Computed values

According to r²SCAN, an O atom (bonded to 3 In and 1 Zn; 3.98 Å from the defect) at interstitial H (charge +1; as a hydroxyl; nearest metals In at 2.4 Å, In at 2.8 Å, Zn at 2.8 Å, In at 2.8 Å and In at 2.9 Å) in amorphous In-Ga-Zn oxide (In:Ga:Zn = 3:1:1) (remark: not checked against measurements; a learned potential made the glass; without the cell's charged background, about 0.2 eV higher per unit of positive charge; with the core hole its sign may differ) has an O 1s binding energy shift in the initial-state approximation, relative to the O mean in the pristine film of -0.47 eV and an initial-state oxygen 1s core-electron binding energy minus that of the same atom without the defect of 0.27 eV.

At the r²SCAN level, Nb on Hf's site next to a vacancy of O in monoclinic HfO2 [P21/c] (on the O site with 3 Hf neighbours at a mean 2.08 Å, net spin 0 μB at charge +3 and 1 μB at charge +2) (remark: the pair isn't bound at some charges) shows a mass-weighted lattice relaxation ΔQ between the +3 and +2 charge states of 2.57 amu^½ Å and a maximum ionic displacement between the +3 and +2 charge states of 0.21 angstrom.

According to ωB97M(2)//PBE0-D3(BJ), the gas-phase reaction Sc(Me-amd)3 → Sc(Me-amd)2 + Me-amd (Me-amd: N,N'-dimethylacetamidinato) (remark: not checked against measurements) has a bond dissociation enthalpy at 298 K of 465.8 kJ/mol.

At the DD-PBE0 level, the N_O defect in a-Ga-Zn-O (Ga/Zn = 2/1) (O site, d(O–Ga) = 1.81, 1.88 Å and d(O–Zn) = 1.99 Å in the pristine structure, EF = E_CBM, chemical potentials from ½N₂ and ½O₂) (remark: a learned potential made the glass; not checked against measurements, and a related check on crystals missed; one site in one model) shows an E_form, charge state +1 of 6.86 eV and an E_form, charge state -1 of 3.04 eV.

According to rev-vdW-DF2, the decomposition of surface-bound BCl₂ to surface-bound BCl and chlorine adatom on Rh(211) has a d(Cl–B) at the transition state for the bond being cleaved of 2.12 angstrom, a magnitude of the TS imaginary frequency with the slab atoms held fixed of 114 cm-1, a Bader charge on the adsorbate in the transition state (net) of -0.18 e and a ZPE difference between transition state and initial state of -0.01 eV.

At the LAK on r2SCAN geometries level, an O atom (bonded to 3 Ga; 2.62 Å from the defect) at an O vacancy holding one H (charge +1; as H on metal; the missing O was bonded to 3 Ga; nearest metals Ga at 1.9 Å, Ga at 2.1 Å, Ga at 2.3 Å, In at 3.0 Å and Ga at 3.4 Å) in amorphous InGaO_x (In/Ga = 1/5) (remark: such values missed their lab check; a learned potential made the glass) shows a ¹⁷O NMR quadrupolar coupling parameter C_Q of 6.51 MHz.

According to binary-encounter-Bethe (BEB) theory on Hartree-Fock orbitals with an ωB97M-V threshold, gaseous RuCl2(CO)2 (name: dicarbonyldichlororuthenium) (remark: not checked against measurements; Hartree-Fock's electronic state may differ from DFT's) has a peak total electron-impact ionisation cross-section of 15.5 Å² and an electron energy at the ionization cross section maximum of 82 eV.

According to PBEsol on HSE06 geometries, F on O's site next to a vacancy of O in HfZrO4 [Pc] (polar orthorhombic phase, Hf and Zr in alternate (001) planes, charge 0, spin 1/2, on the O site with 2 Hf and 1 Zr at a mean 2.11 Å and the O site with 2 Hf and 2 Zr at a mean 2.19 Å, about C1 symmetry, nucleus: Hf with 5 O at 2.09 to 2.22 Å and 1 F at 2.19 Å, 3.21 Å from the atom with the most spin) has an atomic spin population (Voronoi partitioning) of 0.167 electrons.

According to HSE06 ΔSCF on r2SCAN+rVV10 geometries, an N atom (in C6H18HfN3; bonded to 2 C and Hf, and to Ti of the surface) of the adsorbed product of the step Hf(NMe2)4 → Hf(NMe2)3* + NMe2* on bare (110) surface of rutile TiO₂ (adsorbed at an areal density of 0.87/nm²) (remark: its lab check passed, but had no case like this; the product may have lower forms) has a N 1s core-level binding energy (CLBE, from the surface's pre-adsorption vacuum level, aligned to one measured peak) of 404.04 eV.

At the PBE0-D3(BJ)//ωB97X-D3(BJ) level, the gas-phase dissociative ionization e⁻ + BMe2(NMe3) → BMe2 + NMe3⁺ + 2 e⁻ (remark: not checked against measurements) shows an Eth (thermochemical, 0 K) of 8.60 eV.

At the ωB97M-V//ωB97X-D3(BJ) level, gaseous TaO(OH)2⁺ (cation of: dihydroxooxotantalum) shows a 2S+1 (ground state) of 1.

According to r²SCAN, substitutional Zr on the Al site in ordered Sc₀.₁₂₅Al₀.₈₇₅N [No. 8] (chemically ordered alloy, 2a site, 4 N neighbors, mean bond length 1.91 Å) has a QTAIM charge of the Zr atom with the defect in the +1 charge state of 2.32 e and a QTAIM charge of the Zr atom with the defect in the 0 charge state of 2.01 e.

According to r2SCAN+rVV10//rev-vdW-DF2, the reaction Rh(CH3CH(CH2)CH3)F* → Rh(CH3CH(CH2)CH3)* + F* on Al/Rh-terminated RhAl(110) (remark: the same calculation in rev-vdW-DF2 missed its lab check) has an Ea from the adsorbed reactant of 0.28 eV.

At the BEEF-vdW on rev-vdW-DF2 geometries level, an ordered monolayer of the alkene C6H12 (Si-H* + R-CH=CH2 → Si-CH2CH2R*, R = butyl) on H/Si(111) (1 ML, on-top sites) (5.21 molecules per square nanometre, with 2 in the computational cell) (remark: this kind of calculation missed its lab check; such changes were mostly too negative) shows a work function shift ΔΦ on coating (vacuum-level step, excluding band bending) of -0.89 eV.

According to r²SCAN, Co on Al's site at the antiphase boundary on (111) in Al3Sc [Pm-3m] (with a shift of 1/2[1-10]) has a m_Co at the fault-plane nearest site of 1.59 Bohr magnetons and a magnetic moment of Co far from the fault of 1.60 Bohr magnetons.

At the r2SCAN+rVV10 level, Ru(EtCp)2 adsorbed on bare monoclinic WO3(001) (coverage 0.92 per nm², intact) (remark: the gap nearly closes, so it's sensitive to the cell and method) shows a Bader charge on the adsorbate (net, positive for electron loss) of 0.38 e, a ΔE_vac on adsorption of -1.46 eV and an unsigned net spin moment of the adsorbate by Hirshfeld population analysis of 0.34 Bohr magnetons.

According to optB88-vdW//rev-vdW-DF2, the reaction Cu(hfac)(vtms)* + H* → Cu(vtms)* + Hhfac* on Al-terminated θ-CuAl2(001) (Hhfac: hexafluoroacetylacetone (enol), hfac: hexafluoroacetylacetonate, vtms: vinyltrimethylsilane, SiC5H12) (remark: the same calculation in rev-vdW-DF2 missed its lab check; only an estimate, as no saddle converged) has a reaction barrier referenced to the separately adsorbed reactants of 0.98 eV.

At the LDA level, polar orthorhombic (Pca21) Hf₀.₅Zr₀.₅O₂ with Lu on 12.5% of the cation sites and Nb on 12.5% of the cation sites (zero stress, one Hf₁₂Zr₁₂Lu₄Nb₄O₆₄ special quasirandom structure (SQS)) shows an average clamped static dielectric constant of 24.1, a clamped static relative permittivity along a (long axis) of 21.5, a static dielectric tensor component ε22 at constant strain of 26.7 and a static k value along the polar c axis at fixed strain of 24.1.

According to DD-PBE0 on HSE06 geometries, Ti on Si's site next to a vacancy of N in beta-Si3N4 [P63/m] (charge 0, spin 1/2, on the N site with 3 Si at a mean 1.73 Å, about Cs symmetry, nucleus: Si with 4 N at 1.70 to 1.75 Å, 2.96 Å from the atom with the most spin, mean of 2 alike) has an atomic spin population (Voronoi partitioning) of 0.003 electrons.

At the B2GP-PLYP-D3(BJ)//ωB97X-D3(BJ) level, bond scission in a free As(SH) molecule yielding As and SH (remark: not checked against measurements) shows a 0 K bond dissociation energy of 2.44 eV.

According to r2SCAN + a Boltzmann size-effect model, Ti₂Rh [No. 139] (single-crystalline, (110) top surface, in-plane current with I ⟂ [1-10], specularity parameter p = 0 at all surfaces) (remark: not checked against measurements; its bulk resistivity comes from a calculation that missed its lab check) has a thin-film resistivity at 295 K and 5 nm thickness of 33.7 uOhm cm, a thin-film resistivity at 295 K and 10 nm thickness of 25.9 uOhm cm and a thin-film resistivity at 295 K and 20 nm thickness of 21.0 uOhm cm.

At the HSE06 on r2SCAN geometries level, a Zn atom (bonded to 5 O; 3.62 Å from the defect) at an O vacancy holding one H (charge +1; as H on metal; the missing O was bonded to 2 In and 1 Zn; nearest metals In at 2.1 Å, In at 2.1 Å, Zn at 2.3 Å, Ga at 2.9 Å and Zn at 3.1 Å) in InGaZnO₄ (amorphous) (remark: such values missed their lab check; a learned potential made the glass; the structure isn't a minimum in HSE06) shows an electric quadrupole interaction constant C_Q(⁶⁷Zn) of -15.6 MHz.

At the HSE06-D3(BJ)//r2SCAN+rVV10 level, the reaction Ga* + 3 F* + 2 Hhfac(g) → Ga vacancy + GaF(hfac)2(g) + 2 HF(g) at a top Ga atom (originally bonded to 5 F) on GaF3(01-12) at its fivefold site (2.01 nm² cell) (remark: r2SCAN+rVV10 missed its lab check on which materials etch) shows an overall reaction energy, normalized per atom removed of 3.24 eV.

At the PBEsol level, H atoms randomly occupying interstitial sites in WSi₂ [No. 139] (12.2 defects per 100 lattice sites) shows an RMS atomic displacement from lattice sites of 0.08 angstrom, a largest principal strain against the perfect crystal at equal volume (in any cell, uncertain by up to 2 points) of 0.1 %, an average number of Si neighbors per interstitial atom of 2.1 and an average number of W neighbors per interstitial atom of 2.